Simulation summary

DLPNO-CCSD(T)/CBS//B3LYP-D4 plus ωB97M-V/SMD solvation predicts that the aqueous reaction of water with the B2O3 model cluster B(OH)2-OB(OH)2 that breaks the B–O bond (3 further explicit waters, in pure water, associative path) (remark: this method missed its lab check) has a ΔG of the product complex vs. separated reactants (25 °C) of 1.0 kJ/mol. ωB97M-V/C-PCM//B3LYP-D4 gives Si–Ge scission by HF2⁻(aq) in SiGe underneath its native oxide (cluster model: Si(OSiH3)2(GeH3)-GeH3) (3 further explicit waters, etchant at 1 mol/L, associative path) (remark: this method missed its lab check) a ΔG of the product complex vs. separated reactants (25 °C) of -99.1 kJ/mol. LC-ωPBE-D3(BJ)/SMD//B3LYP-D4 predicts that the aqueous cleavage of the Si-N bond of Si(OPO(OH)2)(OH)2-NHSiH3 (a cluster model of nitride in phosphoric acid) by acid hydrolysis with H3O⁺ (3 further explicit waters, etchant at 1 mol/L, associative path) (remark: this method missed its lab check) has a ΔG of the product complex vs. separated reactants (25 °C) of -49.0 kJ/mol. LC-ωPBE-D3(BJ)/SMD//B3LYP-D4 predicts that the Si–O bond-breaking reaction of water with Si(OH)2F-OSi(OH)3 (a cluster mimicking SiO2) promoted by H2PO4⁻(aq) (3 further explicit waters, etchant at 1 mol/L, associative path) (remark: this method missed its lab check) has a ΔG of the product complex vs. separated reactants (25 °C) of -3.4 kJ/mol. LC-ωPBE-D3(BJ)/SMD//B3LYP-D4 gives HF2⁻-induced Ge–Ge cleavage of GeH(OH)2-GeH3 in water (cluster model for Ge) (3 further explicit waters, etchant at 1 mol/L, associative path) (remark: this method missed its lab check) a ΔG of the product complex vs. separated reactants (25 °C) of -3.6 kJ/mol. ωB97M-V/C-PCM//B3LYP-D4 predicts that the aqueous cleavage of the Si-O bond of Si(OH)2-O in the ring Si(OH)2O(Si(OH)2O)3 (a cluster model of SiO2) by HF2⁻ (3 further explicit waters, etchant at 1 mol/L, associative path) (remark: this method missed its lab check) has a ΔG of the product complex vs. separated reactants (25 °C) of -24.3 kJ/mol. LC-ωPBE-D3(BJ)/SMD//B3LYP-D4 predicts that aq. HO2⁻ oxidation of Ga(OH)2(H2O)-PH2 (Ga-P bond, cluster model for GaP) (3 further explicit waters, etchant at 1 mol/L, multistep oxidation) (remark: this method missed its lab check; includes the metal's uptake of water; the metal may hold too few waters) has a ΔG of the product complex vs. separated reactants (25 °C) of -392.6 kJ/mol. PBE0-D3(BJ)/SMD//B3LYP-D4 gives Si–N bond cleavage in Si(CH3)(NH2)2-NHSiH3 (a cluster model of SiCN) by HF2⁻ in aqueous solution (3 further explicit waters, etchant at 1 mol/L, associative path) (remark: this method missed its lab check) a ΔG of the product complex vs. separated reactants (25 °C) of -6.2 kJ/mol. LC-ωPBE-D3(BJ)/SMD//B3LYP-D4 gives the aqueous cleavage of the Si-O bond of SiF3-OSO2OH (a cluster model of SiO2 in sulfuric acid) by water (3 further explicit waters, in pure water, associative path) (remark: this method missed its lab check) a ΔG of the product complex vs. separated reactants (25 °C) of -74.6 kJ/mol. DLPNO-CCSD(T)/CBS//B3LYP-D4 plus ωB97M-V/SMD solvation predicts that Si-Si bond cleavage in SiH2(OH)-SiF3 (a cluster model of silicon) by OH⁻ in aqueous solution (3 further explicit waters, etchant at 1 mol/L, associative path) (remark: this method missed its lab check) has a ΔG of the product complex vs. separated reactants (25 °C) of -114.4 kJ/mol. ωB97M-V/C-PCM//B3LYP-D4 predicts that the aqueous cleavage of the Si-Si bond of SiF-Si across the dimer of a nine-atom cage cut from Si(100) and capped with H (a cluster model of silicon) by OH⁻ (3 further explicit waters, etchant at 1 mol/L, associative path) (remark: this method missed its lab check) has a ΔG of the product complex vs. separated reactants (25 °C) of -113.3 kJ/mol. ωB97M-V/SMD//B3LYP-D4 gives the aqueous cleavage of the Si-P bond of SiH2(OH)-PH2 (a cluster model of phosphorus-doped silicon) by F⁻ (3 further explicit waters, etchant at 1 mol/L, associative path) (remark: this method missed its lab check) a ΔG of the product complex vs. separated reactants (25 °C) of -41.9 kJ/mol.